Calculated properties

oxygen atom at a regular site near the amorphous HfO$_2$/amorphous InGaZnO$_4$ interface, 0.0 Å into the amorphous HfO2 from interface 1, total charge +1, reaction: O-H → H on another O, sought towards the channel's middle by HSE06 (remark: one path at one site in one model; may include a change elsewhere in the stack; not checked against measurements) → forward barrier 0.37 eV, reverse barrier 0.31 eV, reaction energy (final less initial state) 0.06 eV
amorphous SiO2 with 4.1 OH per nm², carrying the product of O-H* + Mo(C6H6)2 → O-Mo(C6H6)(C6H6·H)*, reaction Mo(C6H6)(C6H6·H)* + H2 → Mo(C6H6·H)(H2)* + C6H6 (with further changes of bonds, with the co-reactant's H-H bond parted), 1.45 nm² cell by ωB97M-V//r2SCAN+rVV10 (remark: not checked against measurements; a lower path may exist; from a constrained structure, not a true saddle; one patch of a glass that a learned potential made; the precursor's own reaction is doubtful; the slab has a lower form) → activation barrier (from the adsorbed state) 1.26 eV, transition-state energy (relative to the separated reactants) 1.16 eV
HF-assisted hydrolysis of the Si–F bond in Si(OH)$_3$-F in aqueous solution, 3 further explicit waters, etchant at 1 mol/L, an alternative to the lowest path found, associative path by PBE0-D3(BJ)/SMD//B3LYP-D4 (remark: this method missed its lab check) → Gibbs energy barrier at 25 °C (largest rise from the reactants or any minimum reached first) 79.8 kJ/mol
gaseous WOBr⁻, triplet, anion of: bromooxotungsten by ωB97M-V//ωB97X-D3(BJ) (remark: the singlet is spin-contaminated, so the true gap is probably about twice this; a ground state's spin is unsure) → electronic energy of the singlet relative to the triplet 0.36 eV
amorphous InGaZnO_x (In/Ga/Zn molar ratio 1/1/4), O atom (of a hydroxyl; neighbours Zn at 1.96 Å (which has 4 O), Zn at 2.01 Å (4 O), In at 2.36 Å (5 O); H at 0.980 Å; 0.98 Å from the defect) at interstitial H (charge +1; as a hydroxyl; nearest metals Zn at 2.3 Å, Zn at 2.4 Å, Zn at 2.5 Å, Zn at 2.6 Å and In at 2.7 Å) by r2SCAN with half a core hole (remark: such values missed their lab check; a learned potential made the glass) → shift of the onset of the O K-edge absorption (relative to the same atom without the defect) 2.61 eV, shift of the centroid of the O K-edge absorption (relative to the same atom without the defect) 1.29 eV
O vacancy in the vicinity of the a-Al$_2$O$_3$/a-ZrO$_2$ interface, 1.8 Å into the amorphous ZrO2 from interface 1, at a site bonded to 4 Zr, Fermi level at the VBM of amorphous ZrO2, against O2 molecules by r²SCAN (remark: one site in one model; not checked against measurements) → formation energy (charge +1) 2.03 eV, formation energy (charge 0) 5.82 eV
amorphous Si3N4 with 4.3 NH2 and 4.3 NH per nm², carrying the product of N-H* + Ru(EtCp)2 → N-Ru(EtCp)* + EtCpH, reaction Ru(EtCp)* + H2 → RuH* + EtCpH, 1.16 nm² cell by HSE06-D3(BJ)//r2SCAN+rVV10 (remark: not checked against measurements; a structure isn't fully relaxed; its edge-sharing tetrahedra may be unusually reactive; one patch of a glass that a learned potential made; the precursor's own reaction is doubtful; the slab has a lower form) → reaction energy (from the separated reactants to the adsorbed products) 0.67 eV, desorption energy of the gaseous product 2.42 eV
gaseous Ti(NMe2)4(NH2Me) by PBE0-D3(BJ) → shortest Ti-N distance (centre to ligand) 1.920 Å, longest Ti-N distance (centre to ligand) 2.420 Å, intrinsic atomic orbital charge on the central Ti 1.33 e, Bader charge on the central Ti 2.15 e
bare Cu(111), reaction Hf(NMe2)4 → C8H23HfN4* + H* (by C-H scission; Hf(NMe2)4 = tetrakis(dimethylamido)hafnium) at a full inhibitor layer of methanethiol (bound by MeSH → CH3S* + ½ H2; 6.1 per nm²), 1.48 nm² cell, gas at 10 Pa by transition-state theory on optB88-vdW//r2SCAN+rVV10 (remark: not checked against measurements; an unconfirmed saddle; assumes that the H is carried off; other bonds change too; the inhibitors move aside, over an unknown barrier; with estimated vibrations) → log10 of the net rate per site in s⁻¹, ignoring competing reactions (150 °C) -18.6, log10 of the net rate per site in s⁻¹, ignoring competing reactions (250 °C) -16.1, log10 of the net rate per site in s⁻¹, ignoring competing reactions (350 °C) -14.3
pristine Ir(111), surface Ir atom (bonded to 9 Ir, and to S of the adsorbate; 0.3 Å above the adsorbate-free surface's top heavy atom) beside reacted SF6 (split into F3S (on Ir) and 3 × F (on Ir)), coverage 0.98 per nm² by r2SCAN ΔSCF on r2SCAN+rVV10 geometries (remark: its lab check passed, but had no case like this; other products may be lower) → core-level Ir 4f7/2 binding energy (from the Fermi level, calibrated to one measured line) 61.12 eV, core-level Ir 4f7/2 binding-energy shift (relative to the substrate's own line) 0.31 eV, initial-state part of the Ir 4f7/2 shift (relative to the substrate's own line) 0.06 eV, final-state (screening) part of the Ir 4f7/2 shift (relative to the substrate's own line) 0.25 eV
gas-phase silylation reaction Ga(CH$_3$)$_3$ + SiH$_4$ → Ga(SiH$_3$)(CH$_3$)$_2$ + CH$_4$ by ωB97X-D3(BJ) → activation entropy at 298 K and 1 bar (from separated reactants, singlet path) -133.8 J/(mol K), zero-point contribution to the activation enthalpy (from separated reactants, singlet path) 2.8 kJ/mol
an adatom of Sc on free-standing monolayer h-BN by rev-vdW-DF2 (remark: not checked against measurements) → formation energy when neutral (from hcp Sc) 3.56 eV
reaction Rh(C2H4)2(acac)* → Rh(C2H4)2* + acac* on Rh(211) precovered with 11.2 B per nm², 1.78 nm² cell, acac: acetylacetonate by rev-vdW-DF2 (remark: DFT didn't follow the whole path) → Rh-O distance in the transition state (breaking bond) 2.25 Å, magnitude of the transition state's imaginary frequency (rigid slab) 17 cm-1, net Bader charge on the adsorbate in the transition state -0.29 e, zero-point correction to the forward barrier -0.05 eV
attack of NH$_3$(aq) that breaks the Si–N bond of Si(OH)$_3$-NHSiH$_3$ (a cluster representing silicon nitride), 3 further explicit waters, etchant at 1 mol/L, an alternative to the lowest path found, associative path by ωB97M-V/SMD//B3LYP-D4 (remark: this method missed its lab check; ωB97M-V's Si-N barriers are far below those from measured etch rates) → Gibbs energy barrier at 25 °C (largest rise from the reactants or any minimum reached first) 83.0 kJ/mol
B in place of one Ti atom in the top plane of the Si/Ti-terminated C54-TiSi2(131) surface, axes a < b < c, B relaxes off the site by rev-vdW-DF2 (remark: this method missed its lab check on pure metals; metastable, as the impurity lies lower away from the site; reference state: metastable, as the impurity lies lower away from the site) → segregation energy (from the like site 4.6 Å deep, negative if this site is favored) -2.17 eV
Re2C in P63/mmc, (0001) top surface, current along [11-20], single crystal with fully diffuse surfaces by r2SCAN + a Boltzmann size-effect model (remark: not checked against measurements; its bulk resistivity comes from a calculation that missed its lab check) → square-wire resistivity at 295 K (5 nm wide) 42.4 μΩ cm, square-wire resistivity at 295 K (10 nm wide) 26.5 μΩ cm, square-wire resistivity at 295 K (20 nm wide) 18.5 μΩ cm
gaseous Mo(EtCp)2, name: bis(ethylcyclopentadienyl)molybdenum by ωB97M-V//ωB97X-D3(BJ) (remark: not checked against measurements) → vertical electron affinity 0.32 eV, adiabatic electron affinity 0.47 eV, anion vertical detachment energy 0.60 eV
diamond cubic Si in Fd-3m, interstitial Ti, charge +1, 3 unpaired electrons, no free-carrier scattering, 1e20 defects/cm³ by HSE06 (partly with r2SCAN force constants) + T-matrix and Boltzmann transport (remark: the same calculation in r2SCAN missed its lab check on dopants that give free carriers; leaves out scattering by the defect's spin or reorientation) → reduction of the lattice thermal conductivity at 300 K 41 %, added thermal resistivity at 300 K 4.0 m K/kW
bare TiN(100), reaction Mo(MeCp)(CO)2(NO) → Mo(MeCp)(CO)2(NO)* (between the inhibitors; Mo(MeCp)(CO)2(NO) = dicarbonyl(methylcyclopentadienyl)(nitrosyl)molybdenum) at a full inhibitor layer of acetylacetone (enol) (bound by Hacac → C5H7O2* + ½ H2; 3.4 per nm²), less one molecule per cell,, 1.78 nm² cell by optB88-vdW//r2SCAN+rVV10 (remark: not checked against measurements) → reaction energy (from the separated reactants to the adsorbed products) -1.51 eV
interstitial hydrogen in amorphous indium gallium oxide (In:Ga = 2:1), 180-atom sample no. 2 by DD-PBE0 (remark: a learned potential made the glass; the activation energy is too high, to judge by measurements) → long-range migration barrier from the deepest site (charge +1) 1.22 eV
surface reaction Al(N(CH$_3$)$_2$)2(Me-amd)(ads) → Al(N(CH$_3$)$_2$)2(ads) + Me-amd(ads) on CoAl(110) with Al/Co termination, Me-amd: N,N'-dimethylacetamidinate by r2SCAN+rVV10//rev-vdW-DF2 (remark: this method puts whole depositions too far uphill; the slab's lower magnetic state isn't used) → reaction energy (each species adsorbed separately) -0.52 eV
wurtzite AlN with Yb on 33.3% of the cation sites, stress-free, one quasi-random Al32Yb16N48 cell by HSE06 → static permittivity perpendicular to c (at fixed strain) 9.32, static permittivity along c (at fixed strain) 12.50
amorphous Al$_2$O$_3$ with 7.2×10¹⁴ OH/cm², reaction O-H* + SiH3Me → O-SiH2Me* + H2 (SiH3Me = methylsilane), 1.11 nm² cell by r2SCAN+rVV10 (remark: one patch of a glass that a learned potential made; other bonds change too; the slab has a lower form) → Bader charge of the reacting Si atom at the transition state 2.97 e
monoclinic ZrO$_2$, Cd on the Zr site, in its lowest form at each charge by HSE06 (remark: not checked against measurements) → relaxation volume (charge 0) 6.8 Å³, slope of the formation energy with tensile biaxial strain in the (001) plane (charge 0) -164 meV/%, slope of the formation energy with tensile strain under uniaxial stress along [100] (charge 0) -73 meV/%